Computed values

* Cu2AlGeTe4 (I-42m, No. 121): r2SCAN+rVV10 shear modulus G 15.7 GPa, Young's modulus E 43.0 GPa, Poisson's ratio 0.37, mass density 5.49 g/cm3, bulk modulus (K) 53.3 GPa, Ranganathan–Ostoja-Starzewski anisotropy index 0.38
* Ca2CrAsO6 (P21/m, No. 11): r2SCAN+U shear modulus G 105 GPa, Young's modulus E 265 GPa, Poisson's ratio 0.26, mass density 4.75 g/cm3, bulk modulus (K) 183 GPa, Ranganathan–Ostoja-Starzewski anisotropy index 0.11
* Hf2GeSb (P63/mmc, No. 194): r2SCAN shear modulus G 65.5 GPa, Young's modulus E 165 GPa, Poisson's ratio 0.26, mass density 10.4 g/cm3, bulk modulus (K) 114 GPa, Ranganathan–Ostoja-Starzewski anisotropy index 0.97
* Ca2PtCu (P21/m, No. 11): r2SCAN shear modulus G 26.8 GPa, Young's modulus E 69.0 GPa, Poisson's ratio 0.29, mass density 6.09 g/cm3, bulk modulus (K) 53.0 GPa, Ranganathan–Ostoja-Starzewski anisotropy index 0.23
* Ba(SCN)Cl·H2O (Pnma, No. 62): r2SCAN+rVV10 shear modulus G 13.7 GPa, Young's modulus E 35.6 GPa, Poisson's ratio 0.30, mass density 3.00 g/cm3, bulk modulus (K) 28.2 GPa, Ranganathan–Ostoja-Starzewski anisotropy index 0.51
* Pt7Ge (Fm-3m, No. 225): r2SCAN shear modulus G 45.7 GPa, Young's modulus E 129 GPa, Poisson's ratio 0.41, mass density 19.5 g/cm3, bulk modulus (K) 250 GPa, Ranganathan–Ostoja-Starzewski anisotropy index 0.03
* La8CuZn2 (C2/m, No. 12): r2SCAN shear modulus G 13.2 GPa, Young's modulus E 35.1 GPa, Poisson's ratio 0.33, mass density 6.49 g/cm3, bulk modulus (K) 34.4 GPa, Ranganathan–Ostoja-Starzewski anisotropy index 0.93
* ordered TiGa0.5Al0.5 (P4/mmm, No. 123): r2SCAN shear modulus G 79.1 GPa, Young's modulus E 196 GPa, Poisson's ratio 0.24, mass density 5.07 g/cm3, bulk modulus (K) 125 GPa, Ranganathan–Ostoja-Starzewski anisotropy index 0.70
* Ba3Zr2S6 (R-3c, No. 167): r2SCAN+rVV10 shear modulus G 34.6 GPa, Young's modulus E 87.3 GPa, Poisson's ratio 0.26, mass density 4.67 g/cm3, bulk modulus (K) 60.4 GPa, Ranganathan–Ostoja-Starzewski anisotropy index 0.14
* Tb2CdGe2 (P4/mbm, No. 127): r2SCAN shear modulus G 52.6 GPa, Young's modulus E 130 GPa, Poisson's ratio 0.23, mass density 8.53 g/cm3, bulk modulus (K) 81.3 GPa, Ranganathan–Ostoja-Starzewski anisotropy index 0.77
* Pt8In (I4/mmm): r2SCAN shear modulus G 66.5 GPa, Young's modulus E 183 GPa, Poisson's ratio 0.38, mass density 19.7 g/cm3, bulk modulus (K) 249 GPa, Ranganathan–Ostoja-Starzewski anisotropy index 0.41
* BaZnV2O7 (barium zinc pyrovanadate) (P21/c, No. 14): r2SCAN shear modulus G 22.7 GPa, Young's modulus E 59.6 GPa, Poisson's ratio 0.31, mass density 4.43 g/cm3, bulk modulus (K) 48.3 GPa, Ranganathan–Ostoja-Starzewski anisotropy index 0.95
* CrNi2Pd (P4/mmm, No. 123): r2SCAN shear modulus G 87.5 GPa, Young's modulus E 225 GPa, Poisson's ratio 0.29, mass density 9.24 g/cm3, bulk modulus (K) 175 GPa, Ranganathan–Ostoja-Starzewski anisotropy index 0.75
* LaCu5 (F-43m): r2SCAN shear modulus G 26.1 GPa, Young's modulus E 72.4 GPa, Poisson's ratio 0.39, mass density 8.32 g/cm3, bulk modulus (K) 106 GPa, Ranganathan–Ostoja-Starzewski anisotropy index 0.06
* BaIr2P2 (I4/mmm): r2SCAN shear modulus G 56.4 GPa, Young's modulus E 144 GPa, Poisson's ratio 0.28, mass density 9.70 g/cm3, bulk modulus (K) 102 GPa, Ranganathan–Ostoja-Starzewski anisotropy index 1.8
* CoAsO4 (C2/m, No. 12): r2SCAN+U+rVV10 shear modulus G 61.6 GPa, Young's modulus E 150 GPa, Poisson's ratio 0.22, mass density 5.36 g/cm3, bulk modulus (K) 41.8 GPa, Ranganathan–Ostoja-Starzewski anisotropy index 19